DFT results

[PBE0-D3(BJ)//ωB97X-D3(BJ)] the gas-phase dissociative ionization e⁻ + MoCl4(PMe3)2 → MoCl3(PMe3)2 + Cl⁺ + 2 e⁻ (remark: not checked against measurements): reaction threshold energy from thermochemistry at 0 K = 16.17 eV
[PBE0-D3(BJ)//ωB97X-D3(BJ)] O-atom loss on electron ionization of gaseous IrO₂I₂ (products: IrOI₂⁺ + O + 2 e⁻) (remark: not checked against measurements; a ground state's spin is unsure): reaction threshold energy from thermochemistry at 0 K = 12.17 eV
[ωB97M-V//ωB97X-D3(BJ)] gas-phase reaction e + CF₃CHO → CF₂CHO + F⁺ + 2e, parent molecule: trifluoroacetaldehyde: reaction threshold energy from thermochemistry at 0 K = 22.24 eV
[ωB97M-V//ωB97X-D3(BJ)] gas-phase dissociative ionization e⁻ + SnMeF → SnF⁺ + CH3 + 2 e⁻ (remark: not checked against measurements): reaction threshold energy from thermochemistry at 0 K = 9.65 eV
[ωB97M-V//ωB97X-D3(BJ)] the gas-phase dissociative ionization e⁻ + RuOF2 → RuF2 + O⁺ + 2 e⁻ (remark: not checked against measurements): reaction threshold energy from thermochemistry at 0 K = 17.78 eV
[ωB97M-V//ωB97X-D3(BJ)] the gas-phase dissociative electron attachment e⁻ + TaHCl2 → TaCl2⁻ + H (remark: not checked against measurements; a ground state's spin is unsure): reaction threshold energy from thermochemistry at 0 K = 1.45 eV
[B2GP-PLYP-D3(BJ)//ωB97X-D3(BJ)] gas-phase ion-pair formation e⁻ + OMCTS → C8H23O4Si4⁺ (SMILES [CH2][Si]1(C)O[Si](C)(C)O[Si](C)(C)O[Si](C)(C)O1) (rearranged) + H⁻ + e⁻, parent molecule: octamethylcyclotetrasiloxane (remark: not checked against measurements): reaction threshold energy from thermochemistry at 0 K = 9.03 eV
[CCSD(T)//ωB97X-D3(BJ)] gas-phase dissociative ionization e⁻ + AlH2Me → AlH2 + CH3⁺ + 2 e⁻ (remark: not checked against measurements): reaction threshold energy from thermochemistry at 0 K = 13.30 eV